DFT results

Calculations on O3 adsorbed on Ir(111) precovered with 9.7 O per nm² (1.03 nm² cell) with optB88-vdW//rev-vdW-DF2 (remark: the same calculation in rev-vdW-DF2 missed its lab check on clean surfaces; the layer rearranges into a higher form than its reference, and a lower one may exist; it may split as it lands; the search may have missed a lower arrangement of the layer) yield an E_ads (negative if bound) of -1.63 eV.
With transition-state theory on rev-vdW-DF2//r2SCAN+rVV10, we obtain for the reaction GeH3CH3(g) → GeH2CH3* + H* (dissociative adsorption) at the two atoms of one dimer (bare Si and bare Si) on otherwise Cl-covered Si(001)-2×1 (2.36 nm² cell) (remark: r2SCAN+rVV10 missed its lab check on barriers) a log10(rate/s⁻¹) per free site from the gas at 1 Torr, 600 °C of 4.2, a log10(rate/s⁻¹) per free site from the gas at 1 Torr, 800 °C of 3.8, a log10(rate/s⁻¹) per free site from the gas at 1 Torr, 1000 °C of 3.6, a common logarithm of the rate constant in s⁻¹ for the adsorbed reactant to cross the barrier at 400 °C of 10.7, a common logarithm of the rate constant in s⁻¹ for the adsorbed reactant to cross the barrier at 600 °C of 11.2 and a common logarithm of the rate constant in s⁻¹ for the adsorbed reactant to cross the barrier at 800 °C of 11.5.
Calculations on a freestanding nanowire (growth direction [111], diameter 0.75 nm) of AlPt in P2_13, cubic (26 atoms per unit cell, composition Al13Pt13, T = 300 K, transport along the wire axis) with DFT-r2SCAN (remark: not checked against measurements; partly reconstructed from the ideal cut; very sensitive to the Fermi level) yield a conductance in the ballistic limit of 2.15 G₀, an area-normalized ballistic conductance of 0.373 ×10¹⁵ S/m², a specific ballistic conductance (G/A) divided by its bulk value of 1.85 and a fraction of bulk conductivity at the same constant scattering time of 1.14.
Calculations on one Ag atom on free-standing pristine monolayer GaS with r2SCAN+rVV10 (remark: not checked against measurements) yield a barrier to cross the sheet from its landing position of 1.16 eV.
With HSE06 ΔSCF on r2SCAN+rVV10 geometries, we obtain for a B atom (bonded to 3 Br, and to O of the surface) of intact adsorbed BBr3 on silanol-terminated SiO2 (α-cristobalite, (101) face) with 4.9 single ≡Si–OH sites per nm² (surface concentration Γ = 0.61 nm⁻²) (remark: not checked against measurements) a B 1s chemical shift referenced to the boron atom bonded to 3 Br in the free BBr3 molecule of -0.91 eV.
With ωB97M-V//r2SCAN+rVV10, we obtain for CF4 adsorbed on amorphous Si3N4 with 4.3 NH2 and 4.3 NH per nm² (coverage 0.86 per nm², intact) (remark: not checked against measurements; one small patch, and a learned potential made the glass; the surface is metastable, as it has a lower form) an adsorption energy E_ads (negative = exothermic) of -0.29 eV.
Calculations on the reaction O-[C3H9Si]* + Hf(NMe2)4 → O-Hf(NMe2)3* + [C3H9Si]NMe2 (Hf(NMe2)4 = tetrakis(dimethylamido)hafnium) at a full inhibitor layer of (dimethylamino)trimethylsilane (bound by SiMe3(NMe2) + H* → SiC3H9* + C2H7N; 2.5 per nm²) on amorphous HfO2 with 6.7×10¹⁴ OH/cm² (1.19 nm² surface unit cell) with rev-vdW-DF2//r2SCAN+rVV10 (remark: not checked against measurements; one patch of a glass that a learned potential made; other bonds change too) yield a reaction energy from the separated reactants to the adsorbed products of 0.03 eV and an overall reaction energy, separated reactants to separated products of -0.07 eV.
With RPBE//r2SCAN+rVV10, we obtain for the reaction O-Mg(C5H5)* + H2O → O-Mg(OH)* + CpH (co-reactant's ligand exchange; following O-H* + MgCp2 → O-Mg(C5H5)* + CpH; the grafted Mg is bonded to one O and two OH of the surface) on hydroxylated MgO(111) with a bridging OH surface density of 13.1 per nm² (surface cell area 0.91 nm²) (remark: r2SCAN+rVV10 missed its lab check on barriers; a lower path may exist) a barrier height referenced to the adsorbed state of 0.73 eV, a TS energy vs. separated reactants of 0.53 eV, an Eb,rev referenced to the adsorbed products of 0.29 eV and an overall activation energy, largest rise from any state to a later one, with desorption included of 0.73 eV.